First-principles data

α-cristobalite SiO2(101) with a single-silanol surface concentration of 4.9 × 10¹⁴ cm⁻², reaction O-AlH2(NEtMe2)* + H2O → O-AlH(OH)(NEtMe2)* + H2 (co-reactant's ligand exchange; following O-H* + AlH3(NEtMe2) → O-AlH2(NEtMe2)* + H2; the grafted Al is bonded to one O of the surface), periodic cell with a 1.63 nm² cross section
functional: transition-state theory on RPBE//r2SCAN+rVV10
remark: r2SCAN+rVV10 missed its lab check on barriers
log10 of the pseudo-first-order rate constant (s⁻¹) for reaction of a free site with the gas at 1 Torr and 100 °C: -4.0
log10 of the pseudo-first-order rate constant (s⁻¹) for reaction of a free site with the gas at 1 Torr and 200 °C: -2.9
log10 of the pseudo-first-order rate constant (s⁻¹) for reaction of a free site with the gas at 1 Torr and 300 °C: -2.1
log10 of the pseudo-first-order rate constant (s⁻¹) for reaction of a free site with the gas at 1 Torr and 400 °C: -1.6
log10 surface reaction rate constant (s⁻¹, from the adsorbed state, 100 °C): 2.3
log10 surface reaction rate constant (s⁻¹, from the adsorbed state, 200 °C): 4.3